Relaxed structures from a DFT study of these cases:
- an O vacancy with added H near the interface of Al2O3 on Ga-terminated GaAs(001)
- an O vacancy near the interface of Al2O3 on Ga-terminated GaAs(001)

They can include metastable forms and reference structures, such as a clean host or a free molecule. Learned potentials proposed many of the starting structures, and made any amorphous part.

A periodic cell (Al56As48Ga56H3O95, net moment 1 μB), relaxed in r2SCAN:
258
Lattice="11.3358 0 0 0 11.3358 0 -0.0466 0.1965 31.2178" pbc="T T T"
Ga 8.665 8.705 0.175
Ga 8.186 2.747 0.281
O 1.776 4.096 0.265
Ga 5.813 5.497 0.346
Ga 2.567 8.831 0.268
Ga 0.137 11.259 0.326
Ga 5.288 0.495 0.549
Ga 2.885 2.917 1.033
As 9.83 4.3 1.391
As 1.272 7.154 1.491
As 7.072 7.271 1.489
As 4.104 10.069 1.722
As 9.896 10.073 1.742
As 1.348 1.334 1.922
As 6.994 1.476 1.902
As 4.392 4.456 1.986
Ga 8.468 5.743 2.929
Ga 11.229 2.964 3.004
Ga 5.613 8.609 3.013
Ga 2.707 5.854 3.062
Ga 11.303 8.544 3.058
Ga 8.464 0.046 3.221
Ga 2.791 11.354 3.319
Ga 5.721 2.977 3.359
As 1.339 4.353 4.449
As 9.861 7.131 4.442
As 9.86 1.566 4.521
As 4.176 7.235 4.477
As 7.007 9.959 4.531
As 4.217 1.514 4.618
As 7.153 4.444 4.588
As 1.328 9.926 4.593
Ga 11.266 0.098 5.927
Ga 2.746 2.951 5.937
Ga 5.598 5.806 5.91
Ga 11.276 5.75 5.904
Ga 8.451 8.536 5.908
Ga 5.633 0.074 5.988
Ga 8.486 2.951 5.99
Ga 2.789 8.576 5.988
As 1.352 1.504 7.344
As 4.194 4.366 7.323
As 9.855 9.992 7.317
As 7.048 1.52 7.367
As 9.895 4.354 7.377
As 1.354 7.152 7.355
As 7.019 7.177 7.355
As 4.199 10.003 7.379
Ga 2.766 0.08 8.77
Ga 8.464 0.075 8.753
Ga 5.595 2.935 8.758
Ga 11.276 2.908 8.776
Ga 8.432 5.746 8.767
Ga 2.785 5.757 8.766
Ga 5.62 8.596 8.787
Ga 11.282 8.6 8.762
As 4.196 1.491 10.167
As 9.865 1.478 10.185
As 1.366 4.329 10.153
As 7.018 4.335 10.191
As 4.185 7.189 10.185
As 9.849 7.18 10.163
As 1.361 10.007 10.208
As 7.051 10.019 10.177
Ga 11.284 5.756 11.543
Ga 5.635 0.09 11.589
Ga 11.278 0.089 11.631
Ga 2.741 2.884 11.552
Ga 8.401 2.854 11.593
Ga 5.602 5.78 11.588
Ga 2.781 8.586 11.646
Ga 8.449 8.594 11.596
As 4.15 4.311 12.91
As 9.879 4.3 12.914
As 1.357 1.52 13.047
As 1.33 7.132 13.018
As 6.997 7.23 13.016
As 4.25 10.031 13.029
As 9.87 9.98 13.04
As 6.994 1.471 13.083
Ga 8.47 5.732 14.244
Ga 2.87 0.149 14.419
Ga 5.465 2.923 14.389
Ga 11.257 2.978 14.435
Ga 2.718 5.616 14.358
Ga 5.62 8.645 14.538
Ga 11.309 8.586 14.46
Ga 8.401 11.312 14.472
As 6.973 4.409 15.595
As 4.122 7.055 15.701
As 9.846 1.475 15.787
As 9.819 7.065 15.773
As 1.583 9.942 15.777
As 4.073 1.645 15.979
As 1.344 4.309 15.956
As 7.096 9.962 16.1
Ga 8.146 2.812 16.899
Ga 0.168 0.147 16.965
Ga 5.668 5.821 17.081
Ga 5.703 0.34 17.198
Ga 0.096 5.986 17.248
Ga 2.771 8.249 17.314
Ga 8.302 8.062 17.382
Ga 2.311 2.669 17.613
O 6.874 1.742 17.913
O 6.662 7.248 17.918
O 1.001 7.607 17.866
H 4.962 4.881 18.142
O 1.178 1.231 18.209
O 11.003 10.442 18.418
O 8.566 3.659 18.469
O 4.157 8.366 18.61
O 4.615 11.104 18.641
O 11.145 5.055 18.845
O 9.605 7.996 18.822
Al 0.002 8.76 18.816
O 2.72 3.785 19.121
O 1.934 9.923 19.412
Al 7.432 2.416 19.519
Al 5.94 7.73 19.536
Al 0.944 11.368 19.588
Al 9.882 3.88 19.675
Al 3.62 9.633 19.735
Al 1.228 4.722 19.972
Al 5.148 0.554 20.067
Al 4.349 3.747 20.096
O 6.27 3.766 20.125
O 6.85 0.675 20.312
O 9.02 2.296 20.343
O 0.213 3.167 20.341
O 5.215 6.272 20.346
O 1.993 6.441 20.253
O 7.503 7.001 20.317
Al 9.059 7.695 20.541
O 6.074 9.308 20.501
O 11.281 8.495 20.63
O 4.332 2.03 20.651
Al 7.041 5.348 20.764
O 10.842 11.275 20.805
O 8.964 4.924 20.865
O 1.778 0.94 21.018
Al 3.603 6.573 21.008
O 3.69 8.386 21.147
O 8.767 9.367 21.098
Al 7.354 10.48 21.204
O 4.124 10.879 21.166
O 3.472 4.656 21.338
Al 9.701 1.141 21.369
Al 0.736 7.045 21.366
O 0.281 5.32 21.557
Al 10.412 9.776 21.614
Al 0.864 2.284 21.679
Al 3.332 1.099 21.811
Al 4.902 9.329 22.085
O 8.542 0.23 22.237
O 9.839 7.132 22.172
Al 9.972 5.273 22.356
O 10.743 1.865 22.63
O 6.783 5.303 22.553
O 2.158 2.812 22.796
O 6.336 10.457 22.812
O 3.595 6.516 22.942
O 1.146 7.664 22.986
O 5.962 7.949 23.04
Al 3.106 4.473 23.057
O 6.709 2.14 23.296
O 9.027 3.883 23.345
O 10.787 9.679 23.344
Al 5.408 6.217 23.357
O 3.993 0.88 23.453
Al 7.226 3.85 23.502
O 3.722 9.433 23.588
O 4.726 4.347 23.717
Al 7.673 0.38 23.757
Al 10.823 7.539 23.804
Al 2.731 7.898 23.774
Al 9.844 2.479 24.024
O 10.779 5.75 23.997
Al 6.701 9.183 24.044
H 8.34 7.162 24.125
O 1.507 0.723 24.262
Al 5.352 1.645 24.285
O 8.196 10.03 24.453
Al 0.4 10.698 24.473
Al 3.092 10.922 24.476
Al 1.57 2.604 24.61
O 2.104 4.446 24.572
O 8.981 7.555 24.732
O 8.799 1.345 24.844
O 11.181 3.073 24.986
O 5.355 6.327 25.11
O 1.782 9.756 25.069
O 6.447 0.474 25.203
O 6.898 4.267 25.176
Al 10.922 4.795 25.418
Al 9.503 9.362 25.434
Al 5.096 4.466 25.493
O 2.369 7.208 25.464
O 11.078 8.18 25.538
O 4.777 2.643 25.599
O 6.005 9.029 25.68
O 10.574 10.783 25.787
Al 2.292 5.478 26.023
O 4 11.427 25.953
Al 1.376 8.487 26.236
Al 7.83 1.152 26.434
O 2.068 2.329 26.375
O 9.448 5.153 26.356
Al 5.883 7.368 26.384
Al 5.622 10.603 26.471
Al 3.734 1.753 26.647
Al 9.027 7.054 26.599
Al 7.663 4.573 26.749
O 3.795 4.891 26.671
O 0.677 5.239 26.749
O 7.376 6.536 26.841
O 7.961 2.787 27.028
O 8.909 8.866 27.028
Al 10.567 11.112 27.519
O 4.642 7.264 27.618
O 6.759 11.496 27.606
O 9.132 0.725 27.793
Al 0.89 2.32 27.768
O 6.066 4.54 27.777
O 2.098 9.019 27.782
O 4.808 9.886 27.919
O 0.732 0.567 27.985
O 10.699 3.182 27.999
Al 10.45 5.166 28.131
O 10.01 6.923 28.053
O 4.338 1.641 28.276
Al 4.52 5.563 28.287
Al 9.043 2.636 28.431
Al 3.746 8.541 28.427
O 11.01 9.719 28.477
O 8.626 4.52 28.718
Al 9.672 8.572 28.786
Al 1.403 10.354 28.944
Al 4.728 11.287 28.926
O 1.874 2.876 29.118
O 3.024 5.443 29.112
Al 7.683 11.461 29.24
Al 6.953 4.841 29.295
O 2.959 11.32 29.392
Al 3.117 1.755 29.592
O 0.116 5.344 29.614
O 5.686 6.013 29.738
O 8.433 9.841 29.685
Al 1.736 4.606 29.817
O 8.29 1.846 29.875
O 3.543 8.53 30.104
O 6.012 11.446 30.118
H 10.822 0.958 30.376
O 9.8 7.751 30.48
O 1.13 10.097 30.713
O 6.915 4.21 30.924
O 3.97 1.997 31.084
Ga 10.866 6.279 31.166

A periodic cell (Al56As48Ga56H3O95, charge +1), relaxed in r2SCAN:
258
Lattice="11.3358 0 0 0 11.3358 0 -0.0466 0.1965 31.2178" pbc="T T T"
Ga 8.645 8.698 0.188
Ga 8.151 2.748 0.268
O 1.727 4.091 0.287
Ga 5.778 5.489 0.331
Ga 2.531 8.825 0.263
Ga 0.102 11.258 0.326
Ga 5.259 0.478 0.533
Ga 2.852 2.905 1.026
As 9.8 4.29 1.396
As 1.245 7.148 1.498
As 7.041 7.259 1.487
As 4.082 10.052 1.716
As 9.873 10.065 1.754
As 1.318 1.326 1.925
As 6.962 1.469 1.892
As 4.364 4.444 1.978
Ga 8.442 5.737 2.928
Ga 11.207 2.961 3.004
Ga 5.592 8.601 3.012
Ga 2.685 5.842 3.059
Ga 11.278 8.535 3.067
Ga 8.436 0.045 3.218
Ga 2.768 11.342 3.311
Ga 5.693 2.967 3.352
As 9.838 1.56 4.52
As 1.318 4.342 4.457
As 9.835 7.12 4.451
As 4.155 7.224 4.476
As 6.985 9.951 4.537
As 4.191 1.502 4.62
As 7.128 4.432 4.584
As 1.31 9.918 4.596
Ga 11.25 0.094 5.922
Ga 2.728 2.941 5.945
Ga 11.259 5.744 5.908
Ga 5.583 5.8 5.906
Ga 8.433 8.53 5.915
Ga 5.613 0.07 5.99
Ga 8.468 2.948 5.987
Ga 2.775 8.57 5.986
As 4.183 4.359 7.326
As 9.844 9.989 7.32
As 1.332 1.493 7.358
As 7.034 1.515 7.367
As 9.878 4.346 7.384
As 1.342 7.146 7.358
As 7.002 7.166 7.367
As 4.184 9.996 7.386
Ga 2.758 0.076 8.781
Ga 8.454 0.074 8.75
Ga 5.588 2.931 8.758
Ga 11.262 2.905 8.785
Ga 8.424 5.74 8.776
Ga 2.776 5.753 8.764
Ga 5.608 8.592 8.794
Ga 11.273 8.595 8.761
As 4.189 1.492 10.17
As 9.849 1.472 10.2
As 1.364 4.323 10.153
As 7.011 4.324 10.204
As 4.175 7.182 10.197
As 9.841 7.179 10.166
As 1.353 9.994 10.22
As 7.046 10.014 10.175
Ga 11.287 5.758 11.533
Ga 5.636 0.09 11.579
Ga 11.278 0.086 11.638
Ga 2.744 2.889 11.557
Ga 8.4 2.857 11.614
Ga 5.602 5.779 11.599
Ga 8.444 8.596 11.598
Ga 2.779 8.583 11.662
As 4.152 4.314 12.925
As 9.89 4.303 12.911
As 1.367 1.518 13.047
As 1.326 7.12 13.028
As 6.995 7.235 13.022
As 4.258 10.036 13.025
As 9.87 9.976 13.045
As 6.984 1.461 13.095
Ga 8.474 5.732 14.232
Ga 2.878 0.147 14.42
Ga 5.484 2.944 14.406
Ga 11.264 2.97 14.427
Ga 2.749 5.645 14.382
Ga -0.016 8.592 14.469
Ga 5.603 8.638 14.546
Ga 8.426 11.325 14.481
As 6.995 4.419 15.602
As 9.864 1.485 15.798
As 4.102 7.095 15.756
As 9.83 7.052 15.767
As 1.603 9.944 15.781
As 1.359 4.3 15.942
As 4.105 1.629 15.984
As 7.098 9.967 16.083
Ga 8.181 2.835 16.915
Ga 0.212 0.171 16.954
Ga 5.674 5.831 17.075
Ga 5.756 0.354 17.238
Ga 0.121 5.971 17.246
Ga 8.277 8.055 17.331
Ga 2.771 8.315 17.415
Ga 2.363 2.683 17.577
O 6.928 1.75 17.923
O 6.677 7.253 17.905
O 0.983 7.619 17.862
H 4.991 4.876 18.121
O 1.245 1.25 18.181
O 11.086 10.439 18.402
O 8.614 3.673 18.479
O 4.226 8.372 18.648
Al 11.238 8.733 18.749
O 4.695 11.129 18.674
O 11.201 5.046 18.841
O 9.548 8.01 18.784
O 2.782 3.769 19.076
O 2.083 9.968 19.397
Al 7.474 2.428 19.539
Al 5.939 7.734 19.532
Al 1.035 11.363 19.573
Al 9.922 3.911 19.696
Al 3.744 9.648 19.802
Al 1.293 4.725 19.979
Al 5.203 0.578 20.111
Al 4.378 3.75 20.105
O 6.295 3.766 20.115
O 2.078 6.447 20.186
O 6.905 0.697 20.338
O 5.233 6.229 20.317
O 7.488 7.015 20.319
O 9.059 2.343 20.376
O 0.272 3.211 20.391
Al 9.036 7.714 20.535
O 6.094 9.316 20.498
O 11.295 8.502 20.56
O 4.365 2.043 20.677
Al 7.034 5.36 20.765
O 10.882 11.32 20.756
O 8.992 4.989 20.85
O 1.825 0.938 21.023
Al 3.654 6.569 21.021
O 8.803 9.409 21.019
O 3.761 8.378 21.192
Al 7.381 10.477 21.223
O 4.205 10.89 21.215
O 3.434 4.642 21.322
Al 0.846 7.103 21.26
Al 9.726 1.154 21.374
O 0.281 5.436 21.525
Al 10.443 9.815 21.54
Al 0.896 2.265 21.7
Al 3.372 1.095 21.832
O 8.591 0.221 22.247
O 9.777 7.231 22.199
Al 4.997 9.291 22.183
Al 9.975 5.359 22.34
O 6.781 5.275 22.548
O 10.767 1.858 22.644
O 2.177 2.812 22.814
O 3.614 6.491 22.943
O 1.225 7.702 22.892
O 6.47 10.336 22.866
O 5.979 7.89 23.046
Al 3.108 4.475 23.062
O 6.718 2.137 23.293
O 9.044 3.917 23.338
O 10.871 9.693 23.252
Al 5.426 6.184 23.392
O 4.014 0.868 23.472
Al 7.239 3.839 23.512
O 3.751 9.425 23.623
O 4.722 4.341 23.728
Al 10.928 7.667 23.658
Al 7.701 0.309 23.774
Al 2.777 7.898 23.76
Al 9.839 2.495 24.018
O 10.691 5.895 23.997
Al 6.977 8.917 24.108
H 8.515 6.86 24.195
O 1.511 0.748 24.271
Al 5.377 1.635 24.296
Al 0.395 10.734 24.443
O 8.305 10.055 24.504
Al 3.098 10.914 24.483
Al 1.554 2.635 24.618
O 2.072 4.477 24.551
O 8.808 1.353 24.844
O 8.374 7.587 24.816
O 11.164 3.142 24.964
O 1.75 9.753 25.033
O 5.348 6.307 25.144
O 6.465 0.46 25.207
O 6.889 4.27 25.183
Al 10.855 4.866 25.384
O 2.301 7.214 25.427
O 10.966 8.193 25.429
Al 5.077 4.452 25.516
Al 9.53 9.383 25.536
O 4.774 2.631 25.601
O 6.067 8.988 25.685
O 10.62 10.786 25.814
Al 2.249 5.488 26.012
O 3.997 11.413 25.962
Al 1.316 8.498 26.194
O 9.373 5.2 26.324
Al 7.814 1.138 26.428
O 2.05 2.344 26.38
Al 5.852 7.356 26.424
Al 5.631 10.557 26.436
Al 3.72 1.746 26.64
O 3.74 4.879 26.661
O 0.616 5.284 26.723
Al 8.875 7.057 26.653
Al 7.62 4.545 26.777
O 7.94 2.768 27.027
O 7.276 6.496 27.05
O 8.867 8.867 27.07
Al 10.571 11.136 27.545
O 4.561 7.241 27.606
O 6.724 11.483 27.616
O 2.052 9.022 27.738
O 9.109 0.709 27.796
Al 0.877 2.33 27.775
O 5.993 4.471 27.785
O 4.797 9.854 27.896
O 0.729 0.58 28.013
O 10.678 3.191 27.984
O 9.972 6.932 28.043
Al 10.43 5.183 28.113
O 4.321 1.646 28.269
Al 4.463 5.538 28.282
Al 9.021 2.64 28.428
Al 3.698 8.54 28.402
O 10.992 9.721 28.479
O 8.586 4.513 28.692
Al 9.66 8.572 28.81
Al 1.402 10.348 28.941
Al 4.751 11.287 28.871
O 1.847 2.855 29.144
O 2.978 5.412 29.119
Al 7.669 11.455 29.24
Al 6.909 4.858 29.27
O 2.972 11.293 29.368
Al 3.103 1.728 29.584
O 0.078 5.336 29.614
O 5.633 6.01 29.728
O 8.421 9.837 29.706
Al 1.695 4.584 29.834
O 8.274 1.846 29.874
O 3.455 8.509 30.074
O 5.995 11.439 30.113
H 10.765 0.957 30.392
O 9.786 7.744 30.496
O 1.111 10.114 30.713
O 6.903 4.231 30.908
O 3.936 1.978 31.088
Ga 10.844 6.265 31.174

A periodic cell (Al56As48Ga56H3O95, charge -1), relaxed in r2SCAN:
258
Lattice="11.3358 0 0 0 11.3358 0 -0.0466 0.1965 31.2178" pbc="T T T"
Ga 8.153 2.75 0.237
Ga 8.668 8.699 0.22
Ga 2.588 8.817 0.223
O 1.706 4.048 0.288
Ga 5.809 5.492 0.269
Ga 0.148 11.256 0.316
Ga 5.282 0.466 0.482
Ga 2.879 2.888 0.991
As 9.816 4.293 1.375
As 1.287 7.159 1.496
As 7.062 7.248 1.497
As 4.118 10.046 1.7
As 9.91 10.078 1.763
As 1.349 1.323 1.929
As 6.976 1.461 1.874
As 4.385 4.451 1.931
Ga 8.469 5.733 2.915
Ga 11.224 2.968 2.977
Ga 2.716 5.837 3.037
Ga 5.618 8.595 3.005
Ga 11.306 8.538 3.059
Ga 8.455 0.056 3.208
Ga 5.707 2.971 3.313
Ga 2.798 11.333 3.297
As 1.337 4.345 4.445
As 9.858 7.121 4.447
As 9.859 1.568 4.514
As 4.174 7.221 4.472
As 7.006 9.955 4.533
As 4.213 1.506 4.606
As 7.141 4.427 4.569
As 1.334 9.919 4.594
Ga 11.267 0.097 5.914
Ga 2.743 2.94 5.931
Ga 11.279 5.744 5.9
Ga 5.602 5.796 5.897
Ga 8.45 8.53 5.909
Ga 5.631 0.075 5.98
Ga 8.481 2.951 5.976
Ga 2.792 8.568 5.983
As 4.195 4.359 7.321
As 9.858 9.992 7.317
As 1.346 1.497 7.355
As 7.048 1.519 7.364
As 9.89 4.349 7.379
As 1.355 7.149 7.359
As 7.015 7.165 7.363
As 4.197 10.002 7.383
Ga 2.769 0.081 8.783
Ga 8.464 0.077 8.75
Ga 5.598 2.932 8.759
Ga 11.271 2.908 8.784
Ga 8.436 5.741 8.777
Ga 2.79 5.756 8.764
Ga 5.615 8.591 8.791
Ga 11.28 8.597 8.764
As 1.37 4.332 10.149
As 4.197 1.499 10.177
As 9.858 1.475 10.202
As 7.017 4.327 10.206
As 4.18 7.188 10.202
As 9.844 7.183 10.171
As 1.359 9.998 10.22
As 7.05 10.018 10.17
Ga 11.297 5.765 11.542
Ga 5.635 0.081 11.588
Ga 11.284 0.087 11.648
Ga 2.751 2.909 11.563
Ga 8.405 2.858 11.622
Ga 5.611 5.785 11.61
Ga 8.436 8.599 11.605
Ga 2.773 8.586 11.675
As 4.147 4.341 12.935
As 9.893 4.312 12.91
As 1.376 1.529 13.04
As 1.325 7.124 13.046
As 6.983 7.251 13.037
As 4.254 10.029 13.037
As 9.873 9.967 13.046
As 6.99 1.451 13.094
Ga 8.483 5.755 14.235
Ga 2.879 0.156 14.429
Ga 5.479 2.942 14.39
Ga 11.275 2.981 14.428
Ga 2.783 5.696 14.436
Ga 11.3 8.58 14.503
Ga 8.425 11.3 14.492
Ga 5.538 8.598 14.601
As 6.979 4.441 15.557
As 9.867 1.481 15.777
As 9.823 7.035 15.821
As 1.57 9.972 15.776
As 1.36 4.314 15.934
As 3.986 7.188 15.898
As 4.109 1.642 15.973
As 7.077 9.945 16.088
Ga 8.21 2.879 16.853
Ga 0.21 0.194 16.978
Ga 5.61 5.814 17.039
Ga 5.801 0.399 17.217
Ga 0.171 5.979 17.312
Ga 8.197 8.004 17.358
Ga 2.363 2.718 17.599
Ga 2.612 8.611 17.711
O 6.981 1.78 17.857
O 0.875 7.696 17.896
H 5.03 4.734 18.019
O 6.648 7.15 17.956
O 1.265 1.246 18.187
O 8.706 3.691 18.394
O 11.142 10.413 18.423
O 4.295 8.419 18.623
O 4.764 11.259 18.677
Al 11.078 8.71 18.825
O 11.296 5.026 18.875
O 9.414 7.986 18.865
O 2.825 3.88 18.978
O 2.298 10.001 19.216
Al 7.543 2.428 19.478
Al 5.787 7.64 19.544
Al 10.021 3.867 19.628
Al 1.074 11.308 19.581
Al 4.014 9.775 19.785
Al 5.191 0.807 20.107
O 6.4 3.792 20.066
Al 4.372 4.059 20.072
Al 1.376 4.745 20.13
O 9.14 2.299 20.249
O 4.886 6.048 20.204
O 6.902 0.774 20.302
O 1.863 6.636 20.257
O 0.311 3.165 20.397
O 7.274 6.951 20.43
O 6.051 9.339 20.404
Al 8.863 7.647 20.591
O -0.028 8.642 20.596
O 4.341 2.254 20.693
O 9.067 5.092 20.655
Al 7.242 5.221 20.78
O 10.849 11.338 20.766
O 1.837 0.883 21.014
Al 3.437 6.705 21.027
O 3.844 8.448 21.138
O 8.715 9.349 21.104
O 3.041 4.66 21.242
Al 7.325 10.51 21.195
O 4.259 11.036 21.169
Al 9.718 1.216 21.439
Al 0.559 7.108 21.408
O 0.337 5.318 21.622
Al 10.363 9.852 21.591
Al 0.846 2.174 21.723
Al 3.368 1.208 21.828
O 9.896 7.122 22.04
O 8.535 0.244 22.216
Al 10.014 5.209 22.277
Al 5.016 9.263 22.252
O 6.816 5.194 22.543
O 9.152 3.627 22.663
O 10.795 1.752 22.756
O 2.155 2.739 22.814
O 6.465 10.301 22.834
O 3.509 6.56 22.887
Al 2.938 4.478 22.998
O 1.004 7.658 23.043
O 6.022 7.84 23.02
O 6.706 2.157 23.289
Al 5.37 6.148 23.288
O 10.73 9.737 23.313
O 4.006 0.843 23.444
Al 7.477 3.768 23.381
O 4.602 4.37 23.553
O 3.711 9.399 23.586
Al 7.69 0.321 23.786
Al 10.576 7.53 23.838
Al 2.61 7.927 23.792
O 10.531 5.723 24.005
Al 9.691 2.623 24.101
Al 7.144 8.823 24.069
Al 5.345 1.648 24.248
O 1.525 0.697 24.31
Al 0.353 10.717 24.44
Al 3.069 10.891 24.444
Al 1.498 2.584 24.622
O 2.066 4.436 24.562
O 8.784 7.802 24.645
O 8.221 10.155 24.59
O 8.808 1.289 24.873
O 8.427 3.891 24.861
O 11.139 3.118 24.984
O 5.22 6.242 25.041
O 1.725 9.673 24.966
O 6.404 0.511 25.206
H 6.384 4.161 25.303
Al 4.806 4.454 25.373
O 4.586 2.64 25.47
Al 10.754 4.798 25.468
O 2.324 7.193 25.468
Al 9.481 9.351 25.501
O 10.991 8.095 25.592
O 6.084 8.928 25.591
O 10.632 10.722 25.844
O 3.968 11.359 25.938
Al 2.196 5.476 26.01
Al 1.307 8.469 26.208
Al 5.821 7.297 26.283
Al 5.646 10.506 26.345
Al 7.815 1.144 26.43
O 2.007 2.305 26.387
Al 7.622 4.475 26.418
Al 3.669 1.692 26.584
O 9.444 5.221 26.576
O 7.328 6.445 26.609
Al 8.967 7.088 26.601
O 3.687 4.875 26.701
O 0.613 5.256 26.74
O 7.878 2.77 27.118
O 8.866 8.896 27.11
O 4.617 7.213 27.574
Al 10.552 11.086 27.555
O 6.679 11.467 27.611
O 2.08 9.021 27.732
O 9.076 0.658 27.82
Al 0.867 2.301 27.79
O 6.115 4.548 27.784
O 4.836 9.82 27.837
O 0.715 0.55 28.029
O 10.686 3.141 28.018
O 4.36 1.67 28.189
Al 10.38 5.201 28.209
O 9.877 6.952 28.161
Al 4.583 5.518 28.276
Al 3.744 8.529 28.362
Al 9.023 2.673 28.476
O 11.006 9.713 28.543
Al 4.863 11.31 28.741
Al 9.645 8.591 28.834
Al 1.437 10.355 28.913
O 8.754 4.459 28.99
O 1.877 2.832 29.136
Al 7.709 11.445 29.215
Al 7.033 4.849 29.257
O 3.222 5.266 29.293
O 3.048 11.284 29.286
Al 3.165 1.716 29.521
O 0.195 5.398 29.603
O 5.83 6.107 29.7
O 8.425 9.827 29.747
Al 1.779 4.562 29.833
O 8.303 1.805 29.904
O 3.487 8.446 30.041
O 6.018 11.442 30.08
H 10.787 0.967 30.412
O 9.844 7.774 30.57
O 1.195 10.149 30.709
O 6.836 4.166 30.891
O 3.95 1.958 31.059
Ga 10.899 6.277 31.163
